Calculated properties

| Formula | Space group | System | Functional | Remark | Result |
|---|---|---|---|---|---|
| ZrTiGe | P6̄2m | - | SevenNet-l3i5 (machine-learned potential) | - | elastic Debye temperature θD 292.6 K |
| MgCuSb | Cmc2₁ | bismuth incorporated on the antimony sublattice (Bi_Sb), 1 out of 8 | DFT-r2SCAN | - | lattice constant a 4.353 Å; b-axis lattice constant 7.532 Å; lattice parameter c 7.218 Å; mean dopant–neighbour distance over the 10 closest atoms 2.965 Å; ΔV_atom/V_atom 1.062 % |
| Mg3Rh2Cu | P4/mmm | (101) surface, 11.9 Å film | DFT-r2SCAN | - | vacuum work function 3.55 eV |
| Zr2GaSeS3 | C2/m | - | DFT-PBEsol | - | E_form -1.30 eV/atom |
| La₂FeAlO₆ | I4/m | - | WC | not the ground state | largest single-site spin moment (m_max) 4.004 μB |
| Nb3In | Pm-3n | Zr substituting for In, 1 in 8 | DFT-HSE06 | doubtful | substitution energy -0.13 eV |
| Sr₂Au₃Zn₄Al | P4̄m2 | neutral interstitial gold (Auᵢ), 30-atom supercell | DFT (LDA) | - | DOS within ~0.4 eV of EF 0.439 states/eV per atom |
| Y₄Zn₃Al | R3̄m | - | DFT (LDA) | doubtful: it includes the strain energy of another functional's geometry | E_form -0.38 eV/atom |
| (110) Fe₂HfF₈ surface | I4̄2m | 10.4 Å thick | HISS | - | electron affinity (EA) 3.00 eV |
| (100) ordered GaAs₀.₈Sb₀.₂ surface | I4̄ | 13.6 Å thick | r2SCAN+D3(BJ)-ATM | - | VBM depth below vacuum 4.83 eV |
| (101) strontium hydride fluoride surface | P4/nmm | 13.3 Å thick | DFT-PBEsol | - | VBM depth below vacuum 4.63 eV |
| Ti₈MnWCo₂ | C2/m | - | DFT-r2SCAN | - | E_form -0.08 eV/atom |